Calculated properties

FeCoNi2 [P4/mmm], -1% biaxial strain in the (001) plane
functional: hybrid DFT (HSE06)
wavenumber of the lowest-lying optical phonon at the Brillouin zone centre (negative if imaginary): 198.8 cm-1

InAlO3 [R32]
functional: DFT (r2SCAN)
wavenumber of the lowest-lying optical phonon at the Brillouin zone centre (negative if imaginary): 155.1 cm-1
lattice thermal conductivity (κxx + κyy + κzz)/3 at 300 K: 8.779 W m⁻¹ K⁻¹
in-plane (⊥ c) lattice thermal conductivity at 300 K: 8.935 W m⁻¹ K⁻¹
phonon thermal conductivity along the c-axis at 300 K: 8.465 W m⁻¹ K⁻¹
isotropic average of the lattice thermal conductivity tensor at 300 K in the absence of isotopic disorder: 8.785 W m⁻¹ K⁻¹

HgMg3S2Te2 [P3m1]
functional: DFT-PBEsol
wavenumber of the lowest-lying optical phonon at the Brillouin zone centre (negative if imaginary): 21.35 cm-1

Ti3Mo2Rh [P4/mmm]
functional: DFT (r2SCAN)
wavenumber of the lowest-lying optical phonon at the Brillouin zone centre (negative if imaginary): 78.40 cm-1

Cs2Ca2AsP [P4mm]
functional: DFT-PBEsol
wavenumber of the lowest-lying optical phonon at the Brillouin zone centre (negative if imaginary): 45.06 cm-1
mean high-frequency relative permittivity: 6.179
lattice thermal conductivity (κxx + κyy + κzz)/3 at 300 K: 1.311 W m⁻¹ K⁻¹
in-plane (⊥ c) lattice thermal conductivity at 300 K: 1.620 W m⁻¹ K⁻¹
phonon thermal conductivity along the c-axis at 300 K: 0.694 W m⁻¹ K⁻¹
isotropic average of the lattice thermal conductivity tensor at 300 K in the absence of isotopic disorder: 1.323 W m⁻¹ K⁻¹

Sn6STe5 [P-3m1], at p = 2 GPa
functional: DFT (r2SCAN)
wavenumber of the lowest-lying optical phonon at the Brillouin zone centre (negative if imaginary): -50.30 cm-1

YNi4Ge [Cmmm]
functional: hybrid DFT (HSE06)
wavenumber of the lowest-lying optical phonon at the Brillouin zone centre (negative if imaginary): 99.13 cm-1

CaBeGe [F-43m]
functional: PET-OMat-S (machine-learned potential)
wavenumber of the lowest-lying optical phonon at the Brillouin zone centre (negative if imaginary): 256.2 cm-1

Te4Sb3AsBr4 [Cm], cell parameters taken from Te4Sb3AsI4
functional: PET-MAD-S 1.6+D3(BJ) (machine-learned potential)
wavenumber of the lowest-lying optical phonon at the Brillouin zone centre (negative if imaginary): 26.68 cm-1

FrCdCl3 [Pm-3m], under +2.25% shear between [110] and [001]
functional: DFT-PBEsol
wavenumber of the lowest-lying optical phonon at the Brillouin zone centre (negative if imaginary): 44.17 cm-1
mean high-frequency relative permittivity: 3.696
static refractive index n(0) averaged over directions: 1.923

HfTiZnIn [P4mm], +1.2% biaxial strain in the (001) plane
functional: PET-OMAD-S (machine-learned potential)
wavenumber of the lowest-lying optical phonon at the Brillouin zone centre (negative if imaginary): 96.94 cm-1

In4NSbPAs [Cm]
functional: DFT (r2SCAN)
wavenumber of the lowest-lying optical phonon at the Brillouin zone centre (negative if imaginary): 40.92 cm-1